Task: estimate the RPBE result for W5MoN6 (P-6m2) (external pressure of 20 GPa).
Answer: density of states within about 0.4 eV of the Fermi level 0.496 states/eV per atom

Q: What does DFT-PBEsol give for TaNi3Cu3Ga (Pmmm)?
A: The volume is 12.0 Å³ per atom.